With DFT-LDA, we obtain for Hf0.5Zr0.5O2:(Ca,Ta) in the polar Pca2₁ phase, on 3.12% and 6.25% of cation sites respectively (stress-free, one quasi-random Zr15Hf14Ta2CaO64 cell, single domain, axis 1 the long one and 3 along the polarization as counted from fluorite) (remark: not checked against measurements) an elastic constant C11 of 408 GPa, an elastic constant C22 of 397 GPa, an elastic constant C33 of 379 GPa, an elastic constant C23 of 135 GPa, an elastic constant C13 of 130 GPa and an elastic constant C12 of 166 GPa. With DD-RSH-CAM, we obtain for Ir substituting for Ti (IrTi) in cubic strontium titanate (remark: spin-orbit coupling matters here, and is left out; less sure for a partly filled d or f shell; a charge may not be stable) a transition level above valence band (+1/0) of 2.08 eV, a transition level below conduction band (+1/0) of 2.19 eV, a transition level above valence band (0/-1) of 2.27 eV and a transition level below conduction band (0/-1) of 2.00 eV. Calculations on a single Rh_Mo defect on a site 4.0 Å under the stepped (321) surface of Mo with r2SCAN+rVV10 on rescaled rev-vdW-DF2 geometries (remark: the same calculation in rev-vdW-DF2 missed its lab check on pure metals) yield a substitution energy (Rh taken from solid Rh, Mo returned to solid Mo) of 0.53 eV. With HISS, we obtain for low-density amorphous InGaZnO4 (mass density 5.24 g/cm³) containing an Cl_i defect (remark: a learned potential made the glass; not checked against measurements; a lower hop is often missed; one hop doesn't show how mobile it is) a standard deviation over sites of the lowest single-hop barrier (charge -1, Cl moves to another place) of 0.42 eV. With r2SCAN+rVV10//rev-vdW-DF2, we obtain for NO on Ru(0001) in the presence of preadsorbed acac (2.5 ligands/nm²) (1.59 nm² cell, acac: acetylacetonate) (remark: the same calculation in rev-vdW-DF2 missed its lab check on clean surfaces) an adsorption energy (negative if bound) of -2.79 eV. Calculations on the band of the antisymmetric deformation of CH3 bonded to N (12 modes per cell) at the reacting site after the step Ge-O-H* + Hf(NMe2)4 → Ge-O-Hf(NMe2)3* + HNMe2 (earlier: GeCl4 binds at O-H and loses Cl as HCl, then H2O replaces the grafted group's Cl with OH, releasing HCl (three times)) on alpha-cristobalite SiO2 (101) surface carrying 4.9 × 10¹⁴ single silanols/cm² (1.6 nm² cell) with DFT (PBEsol) (remark: such values missed their lab check in r2SCAN+rVV10; the product may have lower forms) yield a harmonic wavenumber (intensity-weighted mean) of 1412 cm-1. With r2SCAN meta-GGA, we obtain for an In atom (neighbours O at 2.12, 2.14, 2.18, 2.20, 2.28 and 2.32 Å; nearest metal Zn at 3.31 Å) in amorphous phase of In-Ga-Zn-O with 3:1:1 cation stoichiometry (defect-free, quenched sample 5) (remark: not checked against measurements; a learned potential made the glass) an initial-state In 1s binding-energy shift (relative to its element's mean in the defect-free film) of -0.17 eV. Calculations on a Co atom (in C12H10Co2O6; bonded to 5 C and Co, and to Al of the surface; one of 2 alike) of reacted dicobalt hexacarbonyl tert-butylacetylene (rearranged) on uncovered (111) face of aluminum (coverage 0.91 per nm²) with r2SCAN ΔSCF on r2SCAN+rVV10 geometries (remark: not checked against measurements; other products may be lower; less sure for a transition metal in a compound) yield a core-level Co 2p3/2 binding-energy shift (relative to Co bonded to 5 C and Co in gaseous CCTBA, after adding the adsorbate-free surface's work function) of -2.67 eV, an initial-state part of the Co 2p3/2 shift (relative to Co bonded to 5 C and Co in gaseous CCTBA, after adding the adsorbate-free surface's work function) of -0.54 eV and a final-state (screening) part of the Co 2p3/2 shift (relative to Co bonded to 5 C and Co in gaseous CCTBA, after adding the adsorbate-free surface's work function) of -2.13 eV. Calculations on the band of the wag of NH2 bonded to Ga (mixed with the Ga-N stretch of NH2 bonded to Ga; the lower in wavenumber of 2 such; one mode per cell) at the reacting site after the step N-H* + HfCl4 → N-HfCl3* + HCl on (NH2 + H)/GaN(10-10) at full coverage (one NH2 atop each surface Ga, one H atop each surface N) (1.0 nm² cell) with rev-vdW-DF2 (remark: the product may have lower forms; less sure, as it couples to atoms that were held) yield a harmonic wavenumber of 566 cm-1. With r2SCAN meta-GGA, we obtain for an O atom (bonded to 4 In; 2.93 Å from the defect) at interstitial H (charge +1; as a hydroxyl; nearest metals In at 2.5 Å, In at 2.6 Å, Ga at 2.6 Å, In at 3.0 Å and In at 3.3 Å) in non-crystalline In-Ga oxide of metal composition In:Ga = 2:1 (remark: not checked against measurements; a learned potential made the glass; without the cell's charged background, about 0.2 eV higher per unit of positive charge; with the core hole its sign may differ) an initial-state O 1s binding-energy shift (relative to its element's mean in the defect-free film) of 0.01 eV and an initial-state O 1s binding-energy shift (relative to the same atom without the defect) of 0.05 eV. With rev-vdW-DF2//r2SCAN+rVV10, we obtain for the removal of one surface atom as AsO(g) on O-covered GaAs(110) at a coverage of 4.4 O atoms/nm², starting from the clean surface (1.35 nm² cell) (remark: not checked against measurements; a rebuilt layer, which a real surface needn't reach; an upper bound) a removal energy (at the easiest site found, with any ligands taken from the surface) of 3.94 eV. With LAK on r2SCAN geometries, we obtain for an In atom (bonded to 6 O; 3.05 Å from the defect) at an O vacancy holding two H (charge +2; as one H on metal and a hydroxyl; the missing O was bonded to 4 In; nearest metals In at 1.9 Å, In at 2.0 Å, In at 2.4 Å, In at 2.6 Å and In at 3.3 Å) in non-crystalline In-Zn oxide of metal composition In:Zn = 2:1 (remark: such values missed their lab check, which had only other elements; a learned potential made the glass; includes a lasting rearrangement of the glass) a quadrupole coupling C_Q of ¹¹⁵In of -99 MHz. Calculations on a Zn atom (bonded to 5 O at 1.95 to 2.11 Å) in non-crystalline Ga-Zn oxide of metal composition Ga:Zn = 5:1 (defect-free, quenched sample 8) with r2SCAN meta-GGA (remark: such values missed their lab check; a learned potential made the glass; the sign means little, as η is near 1) yield a quadrupole coupling C_Q of ⁶⁷Zn of -12.5 MHz and a field-gradient asymmetry η of 0.99. With r2SCAN+rVV10//rev-vdW-DF2, we obtain for the reaction AlFI* → AlI* + F* on Al-terminated D023-ZrAl3(110) (remark: this method puts whole depositions too far uphill) a reaction energy (each species adsorbed separately) of 0.18 eV. Calculations on the recoil ejection of HfF from the surface of rearranged form of amorphous HfO2 with F, then modified (O replaced by 2 F: 3.3 per nm²) (kick along the outward normal to the group HfF as a whole, which has 6 Hf-F bonds to the surface and whose Hf lies 1.82 Å below the highest atom, 1.19 nm² cell at 0 K) with HSE06 on r2SCAN geometries (remark: not checked against measurements; a learned potential made the glass) yield a frozen-atom removal energy (to take neutral HfF far away with every atom frozen) of 23.12 eV. With r2SCAN meta-GGA, we obtain for an In atom (neighbours O at 2.04, 2.10, 2.10, 2.12, 2.37 and 2.50 Å; nearest metal Zn at 3.05 Å; 2.33 Å from the defect) at interstitial H (charge +1; as a hydroxyl; nearest metals In at 2.3 Å, In at 2.5 Å, In at 2.6 Å, Zn at 2.7 Å and In at 2.8 Å) in amorphous phase of In-Ga-Zn-O with 3:2:1 cation stoichiometry (remark: such values missed their lab check, which had only other elements; a learned potential made the glass) a quadrupole coupling C_Q of ¹¹⁵In of -230 MHz and a field-gradient asymmetry η of 0.89. With r2SCAN with HSE06 band edges, we obtain for a Ta interstitial defect (Ta_{i}) in hexagonal lanthanum oxide (in the growth that favours it most, with chemical potentials relative to the elements of 0 eV for Ta) (remark: a lower state may be missing; not checked against measurements) a formation energy with Fermi level at valence band top (charge 0) of 5.56 eV and a formation energy with Fermi level at valence band top (charge -1) of 10.15 eV. With r2SCAN+rVV10, we obtain for a SnS-type PbSnSSe monolayer with Sn and S on top and Pb and Se on the bottom (uniform polarization reversal at fixed lattice, at the transition state) (remark: not checked against measurements) a Pb-S distance (Pb with 5 neighbors) of 2.65 Å, a shortest Pb-Se distance (Pb with 5 neighbors) of 2.99 Å, a longest Pb-Se distance (Pb with 5 neighbors) of 3.09 Å, a Sn-Se distance (Sn with 5 neighbors) of 2.69 Å, a shortest Sn-S distance (Sn with 5 neighbors) of 2.78 Å and a longest Sn-S distance (Sn with 5 neighbors) of 3.34 Å. Calculations on SiHCl2* → SiCl2* + H* on Si-terminated HfSi(210) (b < c < a) with harmonic transition-state theory on RPBE//rev-vdW-DF2 yield a log10 of the forward rate constant in s⁻¹ (200 °C) of 8.5, a log10 of the forward rate constant in s⁻¹ (300 °C) of 9.3, a log10 of the forward rate constant in s⁻¹ (400 °C) of 9.9 and a log10 of the backward rate constant in s⁻¹ (300 °C, per site at unit coverages) of 11.5. Calculations on the reaction Sc(Me-amd)3* → Sc(CH3NC(CH3)NCH2)(Me-amd)2* + H* on Al/Sc-terminated Al3Sc(111) (Me-amd: N,N'-dimethylacetamidinate) with harmonic transition-state theory on RPBE//rev-vdW-DF2 yield a log10 of the reaction probability per collision from the gas (300 °C) of -20.7. With binary-encounter-Bethe (BEB) theory on G0W0 levels//ωB97X-D3(BJ), we obtain for gaseous Zr(OMe)4(CO) (name: carbonyltetramethoxozirconium) (remark: not checked against measurements) a total electron-impact ionization cross section at 10 eV of 0.0364 Å², a total electron-impact ionization cross section at 12 eV of 1.17 Å², a total electron-impact ionization cross section at 15 eV of 3.32 Å², a total electron-impact ionization cross section at 20 eV of 9.00 Å², a total electron-impact ionization cross section at 30 eV of 17.5 Å² and a total electron-impact ionization cross section at 50 eV of 25.1 Å². With r2SCAN meta-GGA, we obtain for an extra La atom in amorphous Zr41Si11N48 (relaxed from the largest voids, mean over sites) (remark: this method missed its lab check; a learned potential made the glass; other atoms move most in some hops; an estimate, as the glass settled further at some sites; single hops understate the barrier to diffusion) a solution energy at the easiest hop's saddle (against bulk La) of 1.70 eV. Calculations on Al at the coincidence boundary between Cu (111) and W (110) (one solute atom per 1.11 nm², matched at 10:8 surface cells, rotated by 5.3°, W strained by -0.3% and -2.3%) with r2SCAN meta-GGA (remark: not checked against measurements; an idealized interface, with no sites tried inside the W; the conductor would break within itself first) yield a free-surface segregation energy from a substitutional site in bulk Cu (negative if bound) (solute on the Cu fracture surface) of -0.18 eV. Calculations on the third transition state in the aqueous cleavage of the Si-Si bond of Si(SiH3)F2-SiH3 (a cluster model of silicon) by F⁻ (6 further explicit waters, etchant at 1 mol/L, associative path; at this point: H transfer) with ωB97M-V/SMD//B3LYP-D4 yield an intrinsic atomic orbital charge on the central Si of 1.66 e and an intrinsic atomic orbital charge on the leaving Si of -0.28 e. With r2SCAN meta-GGA, we obtain for K diffusion by exchange with a vacancy in NbC (niobium carbide) (Fm-3m, #225) (on Nb's site, paired with a vacancy of Nb) a Bader charge of K (in the lowest state) of 0.62 e, a magnetic moment of K (in the lowest state) of 0 μB, a relaxation volume (in the lowest state) of 6.5 Å³, a shortest K-C distance (in the lowest state) of 2.47 Å and a shortest K-Nb distance (in the lowest state) of 3.04 Å. Calculations on an O atom (bonded to 2 In and 2 Zn; 3.26 Å from the defect) at an O vacancy (charge 0; the missing O was bonded to 2 In and 1 Ga; nearest metals Ga at 1.5 Å, In at 1.7 Å, In at 2.2 Å, Ga at 3.3 Å and Ga at 3.5 Å) in amorphous In-Ga-Zn oxide (In:Ga:Zn = 1:1:2) with r2SCAN meta-GGA (remark: such values missed their lab check; a learned potential made the glass) yield a quadrupole coupling C_Q of ¹⁷O of 2.01 MHz and a field-gradient asymmetry η of 0.79. Calculations on an O atom (bonded to 2 Ga and 1 Zn at 1.82 to 1.93 Å) (the higher in coupling of 2 such) in amorphous phase of In-Ga-Zn-O with 1:2:1 cation stoichiometry (defect-free, quenched sample 7) with r2SCAN meta-GGA (remark: such values missed their lab check; a learned potential made the glass) yield a quadrupole coupling C_Q of ¹⁷O of 5.43 MHz and a field-gradient asymmetry η of 0.39. Calculations on a Li interstitial defect (Li_{i}) in Mo2N (dimolybdenum nitride) (I41/amd, #141) with r2SCAN meta-GGA (remark: not checked against measurements; the host's order may not be its lowest; the perfect host can distort, which makes this less sure; the ideal crystal is unstable in this method) yield a solution energy (against bulk Li) of 3.13 eV. Calculations on a C interstitial defect (C_{i}) in monoclinic gallium oxide with HSE06 hybrid DFT (remark: a lower state may be missing; a charge may not be stable; the host's gap may be too narrow; this method missed its lab check) yield a transition level above valence band (0/-1) of 3.64 eV, a transition level below conduction band (0/-1) of 0.57 eV, a transition level above valence band (-1/-2) of 3.76 eV and a transition level below conduction band (-1/-2) of 0.45 eV. With rev-vdW-DF2 on r2SCAN+rVV10 geometries, we obtain for the reaction Si-Si + HCl → Si-Cl + H-Si of one molecule with one Si-Si bond in amorphous Si40O70 (SiOₓ, x = 1.75) (at one 2.35 Å bond picked for a low transition state, with the attacked Si bonded to 3 O and 1 Si, and the leaving Si to 3 O and 1 Si at angles of 102°, 103° and 132° to the bond) (remark: not checked against measurements; the glass is a bond-switching model) an energy of the molecule beside the bond before it reacts (relative to the free gas and the empty glass) of -0.28 eV. With rev-vdW-DF2, we obtain for the reaction CH2C(C)NH2* → CHC(C)NH2* + H* on Co/Si-terminated CoSi2(110) a C-H distance in the transition state (breaking bond) of 1.74 Å, a magnitude of the transition state's imaginary frequency (rigid slab) of 698 cm-1, a net Bader charge on the adsorbate in the transition state of -2.03 e and a zero-point correction to the forward barrier of -0.14 eV. With DFT-LDA, we obtain for ZrO2:(Sr,Nb) in the polar Pca2₁ phase, on 3.12% and 6.25% of cation sites respectively (stress-free, one quasi-random Zr29Nb2SrO64 cell, single domain, axis 1 the long one and 3 along the polarization as counted from fluorite) (remark: not checked against measurements) a piezoelectric constant d33 of -3.6 pm/V, a piezoelectric constant d31 of -1.2 pm/V, a piezoelectric constant d32 of -2.8 pm/V, a piezoelectric constant d15 of -1.8 pm/V, a piezoelectric constant d24 of 10.1 pm/V and a piezoelectric constant d33,f of a clamped film (along c) of -5.08 pm/V.